Compound; Space group; Case; Method; Remark; Result; experiment
HfO2; Pca21; Si on Hf's site, charge -1, spin 1/2, about C1 symmetry, nucleus: O with 1 Si at 1.68 Å and 2 Hf at 2.17 to 2.22 Å, 1.68 Å from the atom with the most spin; PBEsol on HSE06 geometries; the electron may be partly the host's own; "Fermi contact hyperfine coupling a_iso of ¹⁷O -65.6 MHz; A_dip(¹⁷O) (A∥ = A_iso + 2A_dip) -9.91 MHz; spin density integrated over the atom's Voronoi cell 0.065 electrons"; -
wurtzite AlN with Ti on 8.33% of the cation sites and C on 8.33% of the anion sites; -; zero stress, one Al44Ti4C4N44 special quasirandom structure (SQS); r2SCAN+rVV10; this method missed its lab check; "ε_∞,⊥ 4.69; electronic contribution-only relative permittivity ε_∞,33, 3 ∥ c 5.03"; -
β-Si3N4(0001) surface with OH and NH densities of 6.0 and 6.0 nm⁻², respectively; -; reaction O-H* + HfCpCl3 → O-HfCl3* + CpH (HfCpCl3 = trichloro(cyclopentadienyl)hafnium), 1.50 nm² of surface per supercell; ωB97M-V//r2SCAN+rVV10; "r2SCAN+rVV10 missed its lab check on barriers; includes a surface proton's move; the slab has a lower form"; E_a from the adsorbed state 1.97 eV; -
TiSi2 (titanium disilicide); No. 70; (001)-oriented surface, axes: 4.8 × 8.3 × 8.5 Å; RPBE//rev-vdW-DF2; not checked against measurements; work function φ 3.60 eV; TiSi2 (Fddd): work function = 4 eV (approximate mid-value of reported values)
clean (0001) surface of ruthenium; -; "reaction Hf(OtBu)4 → C16H35HfO4* + H* (by C-H scission; Hf(OtBu)4 = tetrakis(tert-butoxo)hafnium) at a full inhibitor layer of acetylacetone (enol) (bound by Hacac → C5H7O2* + ½ H2; 2.5 per nm²), less one molecule per cell,, 1.57 nm² of surface per supercell"; r2SCAN+rVV10; not checked against measurements; "saddle-point energy relative to the isolated reactants -0.23 eV; E_a from the adsorbed state 1.06 eV; change in transition-state energy on inhibition, inhibited minus uninhibited, most favourable site on each surface 2.08 eV; final-state energy with products adsorbed, relative to reactants at infinite separation -1.13 eV"; -
gaseous SnO(OH)⁺; -; rearranged, cation of: hydroxooxotin; ωB97M-V//ωB97X-D3(BJ); -; ground-state 2S + 1 value 1; -
4H-silicon carbide; -; fluorine in an interstitial position complexed with a silicon vacancy, 4H polytype, charge 0, spin 3/2, on the hexagonal site of Si, about Cs symmetry, nucleus: F with 1 C at 1.44 Å, part of the defect, 2.45 Å from the atom with the most spin; PBEsol on HSE06 geometries; "a state with opposed spins is lower; not HSE06's ground state"; spin density integrated over the atom's Voronoi cell 0.143 electrons; -
V_Ti in a-TiSi; -; mean of the per-site values; RPBE on r2SCAN geometries; "not checked against measurements; a learned potential made the glass; sites were chosen for an easy hop of the host's atom"; vacancy migration barrier via a neighboring Ti atom 0.83 eV; -
clean (110) surface of molybdenum; -; "reaction [C4H10N]* + MoCl5 → Cl* + [C4H10N]MoCl4 at a full inhibitor layer of butylamine (bound by BuNH2 → C4H10N* + ½ H2; 5.9 per nm²), 1.54 nm² surface unit cell, gas-phase pressure of 10 Pa"; transition-state theory on r2SCAN+rVV10; "not checked against measurements; each molecule is taken to wait as the bound ion; from a constrained structure, not a true saddle; the adsorbed precursor is ionized, so this holds only at about one per cell; the top may be a constrained point on the way into the layer; with estimated vibrations"; "Arrhenius E_a of the reaction from the adsorbed state at 400 °C 1.89 eV; log10(ν / s⁻¹) of the reaction out of the adsorbed state at 400 °C 12.4; log10 of the first-order rate constant for reaction of the adsorbed species, in s⁻¹, at 400 °C -1.8"; -
vacuum-separated Hf0.5Zr0.5O2 (-101) slab containing 12 cation layers and constructed from the monoclinic structure (space group P21/c); -; clean surfaces, Hf and Zr occupying alternate lattice planes; r2SCAN+rVV10; not checked against measurements; "γ_surf (mean of both faces) 1.75 J/m^2; energy above the bulk monoclinic (P21/c) polymorph 318.1 meV per cation; vacuum-level difference ΔE_vac between the two sides (absolute value) 0.01 eV"; -
gas-phase dissociative electron attachment e⁻ + tBuBr → tBu + Br⁻; -; parent molecule: tert-butyl bromide; r2SCAN-D4//ωB97X-D3(BJ); not checked against measurements; E_th (thermochemical, 0 K) -0.56 eV; -
bulk ZnO (P63mc) in which hafnium occupies 6.25% of the zinc positions (impurity density 2.6×10²¹ cm⁻³); -; regularly spaced neutral dopants, constrained to the pristine r2SCAN cell, no SO coupling; HSE06 on r2SCAN geometries; not checked against measurements; "doped-to-undoped band velocity ratio at the Fermi surface, corrected for supercell band folding 1.03; spectral weight of the band crossing E_F after unfolding 92 %; site-projected band weight on Hf (Fermi surface) 3.4 %; band weight on replaced host atom (undoped, at FS) 2.6 %"; -